At the r2SCAN+rVV10 level, a cubic MgO (210) slab model (rock salt, Fm-3m, 9 cation layers, no substrate) (bare) (remark: not checked against measurements) shows a σ_surf along the 4.19 Å cell vector (tension-positive convention) of 4.85 N/m, a diagonal component of the surface stress tensor perpendicular to the 4.19 Å lattice vector (tension taken as positive) of -1.91 N/m and an absolute shear surface stress along the 4.19 Å lattice vector of 0.00 N/m.